Computed values

La6UO12 in R-3
functional: DD-r²SCANH with spin-orbit coupling
theoretical band gap: 4.38 eV